Formula, System, Functional, Remark, Result
the aqueous cleavage of the Si-O bond of Si(CH2NH2)(OH)2-OSiH3 (a cluster model of a low-k film or a silane's monolayer) by HF, "3 further explicit waters, etchant at 1 mol/L, associative path", PBE0-D3(BJ)/SMD//B3LYP-D4, this method missed its lab check, "G(reactant complex) − G(separated reactants) at 25 °C -40.6 kJ mol⁻¹; ΔG‡(TS1) vs. separated reactants (Si–F formation, 25 °C) -5.7 kJ mol⁻¹; Gibbs free energy of the intermediate (adduct) relative to the separated reactants at 25 °C -21.4 kJ mol⁻¹; G_rel(TS2) at 25 °C (Si–O bond rupture, isolated reactants = 0) 12.1 kJ mol⁻¹; free energy of the product complex with respect to the isolated reactants at 25 °C -20.5 kJ mol⁻¹"
polar orthorhombic (Pca21) ZrO2 with Sr on 3.12% of the cation sites and Mo on 3.12% of the cation sites, "stress-free, one quasi-random Zr30SrMoO64 cell, lowest unconstrained path found for polarization reversal in 32 formula units", r2SCAN+rVV10, -, volume per cation at the transition state 34.44 Å³; theoretical bandgap (at the transition state) 2.6 eV
Al(CH₃)₂Cl₂* → Al(CH₃)₂Cl* + Cl* step on a θ-CuAl₂(101) slab with mixed Al/Cu termination, -, harmonic transition-state theory on RPBE//rev-vdW-DF2, -, log10 k_fwd (s⁻¹) at 200 °C 9.0; log10 k_fwd (s⁻¹) at 300 °C 9.6; log10 k_fwd (s⁻¹) at 400 °C 10.0; log10 of the reverse reaction rate per site in s⁻¹ at unit coverages and 300 °C 7.0
gas-phase dissociative electron attachment e⁻ + LaCp2(SiH3) → LaCp2⁻ + SiH3, -, ωB97M-V//ωB97X-D3(BJ), not checked against measurements; a ground state's spin is unsure; spin-contaminated, thermodynamic threshold energy at 0 K 2.31 eV
the gas-phase dissociation MnEt(CO)4⁺ → MnEt(CO)3⁺ (rearranged) + CO, -, ωB97M-V//ωB97X-D3(BJ), not checked against measurements; far from the other functionals; the double hybrid and the other functionals disagree; a ground state's spin is unsure, reaction energy for dissociation at 0 K 0.75 eV
(101)-oriented SiO₂ in the alpha-cristobalite phase with 4.9 surface F atoms per nm², "etch step (*O)SiF3 + ClF3(g) → *OClF2 + SiF4(g) (ClF3 breaking the last Si-O back bond; once the site has reacted with 2 HF), 1.63 nm² cell", r2SCAN+rVV10, -, ΔZPE for reactant adsorption 0.02 eV
wurtzite GaN, "potassium substituting for gallium, charge 0, spin 1, about Cs symmetry, nucleus: N with 4 Ga at 1.93 to 1.96 Å, 2.83 Å from the atom with the most spin, mean of 2 alike", HSE06 hybrid DFT, -, a_iso(¹⁴N) 2.80 MHz; dipolar hyperfine coupling T of ¹⁴N (A∥ = A_iso + 2T) 1.32 MHz; e²Qq/h (¹⁴N) -0.17 MHz; asymmetry parameter of the electric-field-gradient (EFG) tensor 0.74; atomic spin population (Voronoi partitioning) 0.046 electrons; s-orbital spin population in the atom's PAW sphere 0.003 electrons
adsorbed aniline on the bare (110) face of IrO₂, "coverage 0.83 per nm², intact", r2SCAN+rVV10, the thin slab distorts, surface deformation energy 0.31 eV; adsorbate contribution to the deformation energy 0.22 eV; interaction energy of the deformed adsorbate and surface -4.13 eV; non-local van der Waals contribution to the adsorption energy -0.68 eV
"hydroxylated wurtzite ZnO(10-10) with 3.0 terminal OH, 3.0 bridging OH and 3.0 H₂O per nm²", "C atom (in C5H7O2; bonded to H and 2 C) of reacted acetylacetone (enol) (split into C5H7O2 (on Zn) and H (on O)), coverage 0.75 per nm²", r2SCAN ΔSCF on r2SCAN+rVV10 geometries, not checked against measurements; other products may be lower, ΔBE(C 1s) vs. C bonded to H and 2 C in Hacac(g) -1.23 eV; initial-state part of the C 1s shift (relative to C bonded to H and 2 C in gaseous Hacac) 0.02 eV; final-state (screening) part of the C 1s shift (relative to C bonded to H and 2 C in gaseous Hacac) -1.25 eV
non-crystalline Ga-Zn oxide of metal composition Ga:Zn = 5:1, "O atom (bonded to 2 Ga and 1 Zn; 3.58 Å from the defect) at an O vacancy (charge +2; the missing O was bonded to 3 Ga; nearest metals Ga at 2.2 Å, Ga at 2.4 Å, Ga at 2.5 Å, Ga at 2.5 Å and Ga at 2.8 Å)", r2SCAN meta-GGA, "not checked against measurements; a learned potential made the glass; includes a lasting rearrangement of the glass; without the cell's charged background, about 0.2 eV higher per unit of positive charge; with the core hole its sign may differ", O 1s XPS binding energy shift (initial-state approximation) referenced to the mean of all O sites in the defect-free film -0.25 eV; change in the atom's initial-state O 1s binding energy on introducing the defect 0.07 eV
"1H-WSe₂ monolayer (free-standing) with two nearest-possible Se vacancies on opposite faces, plus one B atom", -, RPBE-D3(0) on r2SCAN+rVV10 geometries, barely checked against measurements, energy required to remove the atom from its most stable site to the free-atom state 5.34 eV; relative stability vs an adatom on the pristine sheet at the deepest site (negative = more stable) -3.25 eV
Ir in place of one Si atom 3.0 Å below the Co/Si-terminated CoSi(100) surface, -, BEEF-vdW on rescaled rev-vdW-DF2 geometries, the same calculation in rev-vdW-DF2 missed its lab check on pure metals; the clean slab may be magnetic, substitution energy of Ir for Si relative to bulk Ir and bulk Si 2.42 eV